Simulation summary

Compound, System, Theory, Remark, Result
amorphous Ga-Zn oxide (Ga:Zn = 5:1), "Ga atom (with a share of the trapped electrons; neighbours O at 1.85, 1.89 and 1.94 Å; nearest metal Ga at 2.42 Å; 1.59 Å from the defect) at an O vacancy holding one H (charge -1; as H on metal; the missing O was bonded to 2 Ga and 1 Zn; nearest metals Ga at 1.6 Å, Ga at 1.6 Å, Zn at 2.3 Å, Ga at 2.9 Å and Ga at 3.1 Å)", LAK on r²SCAN geometries, such values missed their lab check; a learned potential made the glass; metals trap two of the electrons, C_Q(⁷¹Ga) 21.8 MHz; asymmetry η_Q of the quadrupole coupling tensor 0.84
amorphous In-Ga-Zn-O (In:Ga:Zn = 2:3:1), "Ga atom (neighbours O at 1.83, 1.84 and 1.85 Å; H at 1.62 Å; nearest metal Ga at 3.19 Å; 1.62 Å from the defect) at an O vacancy holding one H (charge +1; as H on metal; the missing O was bonded to 2 In and 2 Ga; nearest metals Ga at 1.9 Å, In at 2.3 Å, Ga at 2.5 Å, In at 2.8 Å and Ga at 3.6 Å)", HSE06 on r²SCAN geometries, such values missed their lab check; a learned potential made the glass, C_Q(⁷¹Ga) 3.1 MHz; asymmetry η_Q of the quadrupole coupling tensor 0.62
"a-InGaZnO₄ (low density, 5.24 g/cc)", "Ga atom (bonded to 4 O; 3.33 Å from the defect) at an O vacancy holding one H (charge -1; as H on metal; the missing O was bonded to 2 In and 1 Zn; nearest metals In at 1.5 Å, In at 1.8 Å, Zn at 2.1 Å, Ga at 3.3 Å and Zn at 3.5 Å)", DFT-r2SCAN, "such values missed their lab check; a learned potential made the glass; it may ionize in a larger cell; metals trap two of the electrons, and in HSE06 such forms are almost never as stable as charge +1", C_Q(⁷¹Ga) 25.7 MHz; asymmetry η_Q of the quadrupole coupling tensor 0.32
amorphous In-Ga oxide (In:Ga = 1:5), "Ga atom (bonded to 5 O; 3.25 Å from the defect) at interstitial H (charge -1; as a hydroxyl; nearest metals Ga at 2.2 Å, Ga at 2.3 Å, In at 2.7 Å, Ga at 3.3 Å and Ga at 3.6 Å)", DFT-r2SCAN, "such values missed their lab check; a learned potential made the glass; the structure isn't a minimum in HSE06; it may ionize in a larger cell; metals trap two of the electrons, and in HSE06 such forms are almost never as stable as charge +1", C_Q(⁷¹Ga) 15.2 MHz; asymmetry η_Q of the quadrupole coupling tensor 0.54
amorphous In-Ga-Zn-O (In:Ga:Zn = 1:4:1), "Ga atom (bonded to 6 O; 2.66 Å from the defect) at interstitial H (charge -1; as a hydroxyl; nearest metals Ga at 2.3 Å, Ga at 2.5 Å, Ga at 2.5 Å, Ga at 2.6 Å and Ga at 2.7 Å)", DFT-r2SCAN, "such values missed their lab check; a learned potential made the glass; it may ionize in a larger cell; metals trap two of the electrons, and in HSE06 such forms are almost never as stable as charge +1", C_Q(⁷¹Ga) 14.1 MHz; asymmetry η_Q of the quadrupole coupling tensor 0.85
amorphous In-Ga oxide (In:Ga = 1:2), "Ga atom (bonded to 4 O; to 5 O without the defect; 2.27 Å from the defect) at an O vacancy (charge +2; the missing O was bonded to 1 In and 3 Ga; nearest metals Ga at 1.8 Å, Ga at 2.3 Å, In at 2.8 Å, Ga at 3.2 Å and Ga at 3.5 Å)", HSE06 on r²SCAN geometries, "such values missed their lab check; a learned potential made the glass; the sign means little, as η is near 1", C_Q(⁷¹Ga) -24.7 MHz
amorphous oxide of In and Ga in the atomic ratio 3:1, "Ga atom (bonded to 4 O at 1.83 to 1.89 Å), sample 8, generated by quenching, no defect introduced", DFT-r2SCAN, such values missed their lab check; a learned potential made the glass, C_Q(⁷¹Ga) 25.0 MHz; asymmetry η_Q of the quadrupole coupling tensor 0.22
amorphous oxide of In and Ga in the atomic ratio 1:1, "Ga atom (bonded to 4 O; 2.90 Å from the defect) at an O vacancy (charge +2; the missing O was bonded to 1 In and 2 Ga; nearest metals In at 2.4 Å, Ga at 2.9 Å, In at 3.3 Å, Ga at 3.4 Å and Ga at 3.5 Å)", LAK on r²SCAN geometries, such values missed their lab check; a learned potential made the glass; includes a lasting rearrangement of the glass, C_Q(⁷¹Ga) 26.3 MHz
am-Ga₂O₃, "Ga atom (bonded to 4 O; 2.99 Å from the defect) at interstitial H (charge -1; as H on metal; nearest metals Ga at 1.5 Å, Ga at 2.2 Å, Ga at 2.7 Å, Ga at 2.8 Å and Ga at 2.9 Å)", LAK on r²SCAN geometries, such values missed their lab check; a learned potential made the glass; usually not the lowest form at this charge, C_Q(⁷¹Ga) 6.2 MHz
amorphous oxide of Ga and Zn in the atomic ratio 1:1, "Ga atom (bonded to 4 O; 3.67 Å from the defect) at an O vacancy (charge 0; the missing O was bonded to 1 Ga and 2 Zn; nearest metals Ga at 1.4 Å, Zn at 1.5 Å, Zn at 1.8 Å, Ga at 3.3 Å and Ga at 3.4 Å)", LAK on r²SCAN geometries, such values missed their lab check; a learned potential made the glass, C_Q(⁷¹Ga) -12.7 MHz
amorphous In-Ga oxide (In:Ga = 2:1), "Ga atom (bonded to 4 O; 3.95 Å from the defect) at an O vacancy (charge +2; the missing O was bonded to 2 In and 2 Ga; nearest metals In at 2.1 Å, Ga at 2.2 Å, In at 2.2 Å, Ga at 2.5 Å and Ga at 3.7 Å)", DFT-r2SCAN, such values missed their lab check; a learned potential made the glass, C_Q(⁷¹Ga) 23.4 MHz; asymmetry η_Q of the quadrupole coupling tensor 0.55
amorphous In-Ga-Zn-O (In:Ga:Zn = 3:2:1), "Ga atom (bonded to 4 O; 3.55 Å from the defect) at interstitial H (charge +1; as a hydroxyl; nearest metals Ga at 2.3 Å, Zn at 2.5 Å, Ga at 2.7 Å, In at 2.7 Å and Ga at 3.0 Å)", LAK on r²SCAN geometries, such values missed their lab check; a learned potential made the glass, C_Q(⁷¹Ga) 20.8 MHz
amorphous In-Ga-Zn-O (In:Ga:Zn = 3:1:1), "Ga atom (bonded to 4 O; 3.85 Å from the defect) at an O vacancy with one H 2.2 Å away (charge -1; as H on metal; the missing O was bonded to 4 In; the metals nearest to the vacant site are In at 1.8 Å, In at 2.0 Å, In at 2.4 Å, In at 2.6 Å and In at 3.7 Å)", HSE06 on r²SCAN geometries, "such values missed their lab check; a learned potential made the glass; it may ionize in a larger cell; metals trap two of the electrons, and in HSE06 such forms are almost never as stable as charge +1", C_Q(⁷¹Ga) 23.7 MHz
amorphous In-Ga-Zn oxide (In:Ga:Zn = 1:1:4), "Ga atom (bonded to 4 O at 1.82 to 1.91 Å), defect-free, quenched sample 6", DFT-r2SCAN, such values missed their lab check; a learned potential made the glass, C_Q(⁷¹Ga) 14.6 MHz; asymmetry η_Q of the quadrupole coupling tensor 0.59
amorphous oxide of Ga and Zn in the atomic ratio 1:2, "Ga atom (bonded to 4 O at 1.80 to 1.91 Å), sample 7, generated by quenching, no defect introduced", HSE06 on r²SCAN geometries, such values missed their lab check; a learned potential made the glass, C_Q(⁷¹Ga) 18.4 MHz
amorphous oxide of Ga and Zn in the atomic ratio 2:1, "Ga atom (bonded to 4 O; 3.51 Å from the defect) at an O vacancy (charge 0; the missing O was bonded to 2 Ga and 1 Zn; nearest metals Ga at 1.5 Å, Ga at 1.6 Å, Zn at 3.3 Å, Ga at 3.3 Å and Ga at 3.5 Å)", HSE06 on r²SCAN geometries, such values missed their lab check; a learned potential made the glass, C_Q(⁷¹Ga) 23.9 MHz